amorphous oxide of Ga and Zn in the atomic ratio 1:1, O atom (neighbours Ga at 1.88 Å (which has 4 O), Zn at 2.01 Å (4 O), Zn at 2.04 Å (4 O), Zn at 2.07 Å (4 O); 3.14 Å from the defect) at an O vacancy (charge +2; the missing O was bonded to 2 Ga and 1 Zn; nearest metals Ga at 3.0 Å, Zn at 3.0 Å, Ga at 3.0 Å, Ga at 3.0 Å and Ga at 3.7 Å); HSE06 ΔSCF on r²SCAN geometries (remark: not checked against measurements; a learned potential made the glass; includes a lasting rearrangement of the glass; without the cell's charged background, about 0.2 eV higher per unit of positive charge); ΔBE(O 1s) relative to the O mean in the defect-free film 0.50 eV
amorphous ZrO2 on amorphous Al2O3, O atom (bonded to 1 Al at 1.77 Å and 2 Zr at 1.96 to 2.62 Å; 1.5 Å from the defect's centre; 0.3 Å into the amorphous ZrO2 from the interface) at an O vacancy (charge +2; 1.1 Å into the amorphous Al2O3 from the interface) in a stack; HSE06 ΔSCF (remark: atoms' shifts narrowly missed their lab check; one small model of the interface); change in the same atom's O 1s binding energy on introducing the defect 1.32 eV
(001)-oriented monoclinic HfO$_2$ on amorphous SiO$_2$, O atom (bonded to 4 Hf at 2.14 to 2.27 Å; 2.4 Å from the defect's centre; 5.1 Å into the monoclinic HfO2 from the interface) at an O vacancy (charge 0; 5.9 Å into the monoclinic HfO2 from the interface) in a stack; r²SCAN ΔSCF on HSE06 geometries (remark: atoms' shifts narrowly missed their lab check; one small model of the interface); O 1s binding energy shift with respect to the average peak position within the monoclinic HfO$_2$ without the defect 0.37 eV
a-HfO$_2$ on a-Al$_2$O$_3$, O atom (bonded to 1 Al at 1.75 Å and 2 Hf at 2.01 to 2.56 Å; 3.1 Å from the defect's centre; 1.3 Å into the amorphous Al2O3 from the interface) at an O vacancy (charge 0; 0.5 Å into the amorphous Al2O3 from the interface) in a stack; PBEsol ΔSCF on HSE06 geometries (remark: atoms' shifts narrowly missed their lab check; one small model of the interface); core-level shift (CLS) of O 1s from its mean binding energy inside the pristine (defect-free) amorphous Al$_2$O$_3$ -0.68 eV; initial-state term of the O 1s XPS chemical shift, measured from the mean peak position within the amorphous Al$_2$O$_3$ layer of the model without the defect -0.01 eV; O 1s CLS, screening part (ref. mean line inside defect-free a-Al$_2$O$_3$) -0.67 eV